Simulation summary

Crystal; Space group; System; Functional; Remark; Result; experimental value
Si2GeN4; P21/m; -; r²SCAN; -; "lattice constant a 7.724 Å; lattice constant b 2.961 Å; lattice constant c 7.768 Å"; -
CSi3; P3m1; B substituting for Si (next to 1 C), 1 in 27; PBEsol; -; substitution energy -1.07 eV; -
ZnHgSSe; R3m; -; HSE06; -; calculated band gap 1.25 eV; -
Bi2Te3 (bismuth telluride); R-3m; two-dimensional crystal, 3 layers; LDA; -; calculated smallest direct gap 0.391 eV; bulk Bi2Te3 (R-3m): smallest direct gap 0.18 eV
GeSb2Se4; R3m; -; vdW-DF-cx; doubtful: the gap is so narrow that the bands may be inverted; mean electron effective mass 0.13 m_e; -
rock-salt LiCl; -; -; PBEsol; -; formation energy -1.89 eV/atom; formation enthalpy -408.6 kJ/mol (298 K)
Sn4S5Te2Se; Cm; -; PBEsol; -; calculated band gap 0.00 eV; -
Ga3TeSeS; -; two-dimensional crystal; PBE; -; formation energy -0.52 eV/atom; -
Nb2SiN; Amm2; -; PBE; -; density of states within about 0.4 eV of the Fermi level 0.488 states/eV per atom; -
Ca3LaSi8 (calcium lanthanum silicide); P-4m2; -; rSCAN; -; density of states within about 0.4 eV of the Fermi level 0.271 states/eV per atom; -
WMoN2 (tungsten molybdenum nitride); P3m1; -; r²SCAN; -; density of states within about 0.4 eV of the Fermi level 0.374 states/eV per atom; -
Ti3SnS8 (titanium tin sulfide); -; Nb replacing Ti in a sheet, 1 in 9; PBE; -; calculated gap between filled and empty levels 0.000 eV; -
Cs3CuO (cesium copper oxide); P6_3/mmc; -; r²SCAN; -; "density 4.010 g/cm³; mean distance to the nearest neighbour 3.057 Å; lattice constant a 7.988 Å; lattice constant c 7.168 Å; mean distance from Cu to its 12 nearest neighbours 4.163 Å"; -
cubic K2SiF6 (110); Fm-3m; 8.6 Å film; HSE06@PBE; -; ionization energy 10.09 eV; -
ZrHfCaBaO6; I-4; -; mBJ; -; mean electron effective mass 1.32 m_e; -
sinoite (Si2N2O); -; Ge replacing Si, 1 in 12; PBE; -; "lattice constant a 9.006 Å; lattice constant b 5.570 Å; lattice constant c 4.918 Å; mean distance from the doped site to its 4 nearest neighbours 1.816 Å; change in volume per atom 1.307 %"; -
PdSeS; P2_1/c; -; PW91; doubtful: it includes the strain energy of another functional's geometry; formation energy -0.20 eV/atom; -
Hf2TiZrS8; P2/m; -; LDA; -; volume 19.9 Å³/atom; -
LiAg2Br3; Cmmm; (010) surface, 8.4 Å film; HSE06; -; calculated smallest direct gap 4.203 eV; -
ZrTiN2 (zirconium titanium nitride); R-3m; Hf replacing Ti, 1 in 7; PBE; -; density of states within about 0.4 eV of the Fermi level 0.402 states/eV per atom; -
spinel In2MgO4; -; -; PBE; -; "lattice constant a 9.051 Å; density 5.696 g/cm³; mean distance to the nearest neighbour 2.096 Å; mean distance from Mg to its 4 nearest neighbours 2.049 Å"; a = 8.81 Å (spinel)
hexagonal GaTe; P6_3/mmc; two-dimensional crystal, 2 layers; LDA; -; ionization energy 5.15 eV; GaTe (C2/m): ionisation energy 4.95 eV
B1 CsCl; -; -; HSE06@PBE; -; calculated band gap 6.30 eV; CsCl (Pm-3m): band gap 8.3 eV
WSiC2 (11-20); P3m1; 6.2 Å film; PBEsol; -; "mean distance to the nearest neighbour 1.883 Å; distance between the film's outermost nuclei 4.909 Å; shortest distance between two atoms 1.800 Å"; -
α-AlF3 (10-10); -; 4.3 Å film; PBE; -; ionization energy 10.01 eV; -
GaTeCl; Pnnm; -; PBE+D3(BJ); -; formation energy -0.74 eV/atom; -
MnRuP2 (manganese ruthenium phosphide); Pmc2_1; (010) surface, 12.2 Å film; PBE; -; calculated band gap 0.00 eV; -
SnSi2O6; C2; In replacing Sn, 1 in 4; PBEsol; -; "net spin moment of the cell 1 μB; largest spin moment on one atom 0.126 μB"; -
TaSiC2; R3m; -; PBE; -; density of states within about 0.4 eV of the Fermi level 0.346 states/eV per atom; -
TiSnS4 (titanium tin sulfide); P3m1; neutral S self-interstitial, 24-atom cell, from the pure elements; LDA; -; formation energy 0.54 eV; -
ThRu2Ge2 (thorium ruthenium germanide); I4/mmm; As replacing Ge, 1 in 10; r²SCAN; -; substitution energy -0.37 eV; -
PdNiSi2 (palladium nickel silicide); Pmn2_1; (010) surface, 5.4 Å film; SevenNet-l3i5 (machine-learned potential); -; surface energy 1.36 J/m2; -